Simulation summary

* cyclo-C(C)CHCHCHCH adsorption structure on Ru(0001): r2SCAN+rVV10//rev-vdW-DF2 (remark: the same calculation in rev-vdW-DF2 missed its lab check) formation energy (against CH4(g) and H2(g)) 5.81 eV
* Mo(OH) adsorbed on Mo(321): rev-vdW-DF2 (remark: this method missed its lab check; some starts fell apart, so it may be short-lived) formation energy (against Mo(s), H2O(g) and H2(g)) -1.07 eV
* nitrogen substituting for oxygen in amorphous indium gallium oxide with In:Ga = 3:1, O site with O–In bonds of 2.06, 2.07 and 2.10 Å before defect formation, ε_F at the CBM, μ = ½E(N2) and ½E(O2): HSE06 (remark: a learned potential made the glass; not checked against measurements, and a related check on crystals missed; a single hole may be bound too weakly; one site in one model) formation energy (charge 0) 4.63 eV
* CH2OH on CO-precovered Rh(111) (9.9 CO/nm²), slab cell with a surface area of 1.01 nm²: optB88-vdW//rev-vdW-DF2 (remark: the same calculation in rev-vdW-DF2 missed its lab check on clean surfaces) formation energy (against CH4(g), H2O(g) and H2(g)) 1.25 eV, change in adsorption energy from the clean surface (positive if weaker) 0.38 eV
* substitutional Cl at the O site in amorphous InGaZnO4, O position, pre-defect bond distances (Å): 1.90 (Ga), 2.13 (Zn), 2.18 (In), 2.25 (In), E_C − E_F = 0, ref. ½Cl2 and ½O2: HSE06 (remark: a learned potential made the glass; not checked against measurements; one site in one model; the ion has left its site, so it's more like an interstitial near a neutral vacancy; includes a lasting rearrangement of the glass) formation energy (charge -1) 2.81 eV
* interstitial F in amorphous In-Ga oxide (In:Ga = 1:2), at a site where it rests at charge -1 as a fluoride ion, with F bonded to Ga at 2.01 Å, Ga at 2.05 Å, Fermi level at the conduction band minimum, against ½F2: HSE06 (relaxed in HSE06) (remark: a learned potential made the glass; not checked against measurements; one site in one model) formation energy (charge -1) -3.27 eV
* F on O's site in amorphous In2O3, at an O site originally bonded to In at 2.04 Å, In at 2.05 Å, In at 2.10 Å, Fermi level at the conduction band minimum, against ½F2 and ½O2: DD-PBE0 (remark: a learned potential made the glass; not checked against measurements; one site in one model; may include the glass's own relaxation) formation energy (charge +1) -1.02 eV
* SiCl2OCH(CH3)2 adsorbed on Si-terminated C54-TiSi2(111): rev-vdW-DF2 (remark: this method missed its lab check) formation energy (against CH4(g), H2O(g), SiH4(g), HCl(g) and H2(g)) -1.61 eV
* AlI2(ads) on Cu(111): rev-vdW-DF2 (remark: this method missed its lab check) formation energy (against Al(s), HI(g) and H2(g)) -3.33 eV